Simulation summary

single Cu adatom on Pd-substituted Co(0001) (Pd in 1/4 of the top layer)
functional: transition-state theory on r2SCAN+rVV10 with RPBE's prefactor
remark: not checked against measurements; the added element's arrangement is assumed
single-path hopping rate in the most favourable direction at 25 °C: 1.7e+06 s⁻¹
single-path hopping rate in the most favourable direction at 100 °C: 2.7e+07 s⁻¹
single-path hopping rate in the most favourable direction at 250 °C: 6.4e+08 s⁻¹
single-path hopping rate in the most favourable direction at 400 °C: 3.7e+09 s⁻¹

conversion of adsorbed N$_2$H$_4$ and adsorbed fluorine into adsorbed NH$_2$NH and adsorbed HF on Ir(211)
functional: r2SCAN+rVV10//rev-vdW-DF2
remark: the same calculation in rev-vdW-DF2 missed its lab check; the top lies below the separated reactants or products
E$_a$ relative to separately adsorbed reactants: 0.40 eV

pair of neutral Br and Cd atoms in vacuum, pair energy minus the sum of the isolated-atom energies, lowest state found
functional: scalar-relativistic PBE0
remark: not checked against measurements
interatomic potential energy U(r) at r = 0.7 Å: 825.7 eV
interatomic potential energy U(r) at r = 0.8 Å: 507.5 eV
interatomic potential energy U(r) at r = 0.9 Å: 310.2 eV
interatomic potential energy U(r) at r = 1 Å: 191.3 eV
interatomic potential energy U(r) at r = 1.1 Å: 120.5 eV
interatomic potential energy U(r) at r = 1.2 Å: 77.42 eV

rutile TiO$_2$ with 1 Ti replaced by Sn in a supercell of 8 formula units, (110) thin film, +2% in-plane biaxial strain, Cm symmetry
functional: HSE06 on r2SCAN+rVV10 geometries
remark: not checked against measurements
calculated band gap E$_g$: 3.56 eV

vacant O site near the interface of amorphous Al$_2$O$_3$ on bixbyite-phase In$_2$O$_3$(001), 2.4 Å into the bixbyite In2O3 from interface 1, total charge 0, reaction: the O vacancy + H2 → 2 H on its cations
functional: r2SCAN + harmonic transition-state theory
remark: one path at one site in one model; only H's modes are counted; no tunnelling; not checked against measurements
forward H/D kinetic isotope effect at 125 °C: 5.6
forward H/D kinetic isotope effect at 400 °C: 3.1

tetragonal (P42/nmc) Hf0.5Zr0.5O2, clamped to the polar phase's (011) plane at +1% biaxial strain, in its own lowest orientation, one quasi-random Hf16Zr16O64 cell
functional: HSE06 on r2SCAN+rVV10 geometries
remark: not checked against measurements
calculated band gap E$_g$: 5.97 eV

3C-SiC [F-43m], S on C's site, charge +2
functional: HSE06 (partly with r2SCAN force constants) + T-matrix
remark: not checked against measurements; the defect's scattering is probably a little low; a weak resonance can come from the cell's size
resonance frequency for phonon scattering: 7.3 THz

Cu [Fm-3m, cubic], Mo_Cu–Cl_Cu defect pair, 108-site supercell, pair separation 4.56 Å, lattice-site separation 4.37 Å, 2 common host neighbors
functional: r2SCAN meta-GGA
relaxation volume change ΔV$_{rel}$ on pairing: 0.0 Å³
largest displacement among the host lattice atoms: 0.11 Å
QTAIM atomic charge q(Mo): 0.55 e
d$_{min}$(Mo-Cu): 2.55 Å
off-centre shift of molybdenum relative to its lattice site: 0.01 Å
QTAIM atomic charge q(Cl): -0.61 e

MgO, Cd atom occupying a Mg lattice site, charge q = 0, n$_{def}$ = 1×10²⁰ cm⁻³
functional: PBEsol (partly with r2SCAN force constants) + T-matrix and Boltzmann transport
remark: the same calculation in r2SCAN missed its lab check
phonon thermal conductivity k$_{ph}$ at room temperature for a Casimir length of 20 nm: 17.3 W/m-K
phonon thermal conductivity k$_{ph}$ at room temperature for a Casimir length of 100 nm: 26.5 W/m-K
phonon thermal conductivity k$_{ph}$ at room temperature for a Casimir length of 1000 nm: 34.0 W/m-K

Ca$_5$Ge$_3$ [I4/mcm, tetragonal], crystal structure from r2SCAN
functional: r2SCAN with spin–orbit coupling
remark: the structure isn't fully relaxed; its Fermi surface is small, so slight doping could change this greatly
average Fermi velocity: 2.31 ×10⁵ m/s

wet-etch reaction in which aqueous HF$_2$⁻ breaks the Ge-Ge bond of germanium modeled as a Ge(GeH$_3$)F$_2$-GeH$_3$ cluster, 3 added explicit waters, c(etchant) = 1 mol/L, along the associative path
functional: PBE0-D3(BJ)/SMD//B3LYP-D4
remark: this method missed its lab check; the vibrations don't confirm a saddle
Gibbs energy of the second transition state relative to the separated reactants (Ge-F forms, Ge-Ge breaks and H transfer, 25 °C): 138.9 kJ/mol

Ru(0001) with 1.0 Br per nm² on its terrace, etch step *Ru + *Br → RuBr(g) (the Ru is an adatom, and takes Br from the terrace), 1.01 nm² cell
functional: transition-state theory on rev-vdW-DF2//r2SCAN+rVV10
remark: not checked against measurements; a structure isn't fully relaxed; the products lie above the transition state
log10(k [s⁻¹]) of the activated step at 25 °C: 5.7
log10(k [s⁻¹]) of the activated step at 250 °C: 8.8
log10(k [s⁻¹]) of the activated step at 600 °C: 10.4

the gas-phase dissociation NiOI⁺ (rearranged) → NiI⁺ + O
functional: ωB97M-V//ωB97X-D3(BJ)
remark: not checked against measurements; unsure, as CCSD(T) disagrees; spin-contaminated; lacks the spin-orbit correction; a ground state's spin is unsure
dissociation energy at 0 K: 2.42 eV

dissociation of adsorbed CH$_3$CO into adsorbed CH$_2$CO and an adsorbed H atom on Si-terminated IrSi(011) (axes b < a < c)
functional: r2SCAN+rVV10//rev-vdW-DF2
remark: not checked against measurements
reaction energy at infinite separation of the adsorbed species: 0.12 eV

Ru(CH3CH(CH2)CH3)F4* → RuF4* + CH3CH(CH2)CH3* on the Al-terminated RuAl(100) surface
functional: RPBE//rev-vdW-DF2
remark: this method puts whole depositions too far uphill
reaction energy at infinite separation of the adsorbed species: -0.18 eV

the aqueous cleavage of the Ge-O bond of Ge(OH)3-OSiH3 (a cluster model of SiGe's oxide) by water, 3 further explicit waters, in pure water, associative path
functional: DLPNO-CCSD(T)/CBS//B3LYP-D4 plus ωB97M-V/SMD solvation
remark: this method missed its lab check; the change with temperature is unreliable
log10 of the Eyring rate constant per bond (s⁻¹) in pure water at 80 °C: 0.5
log10 of the Eyring rate constant per bond (s⁻¹) in pure water at 160 °C: 0.9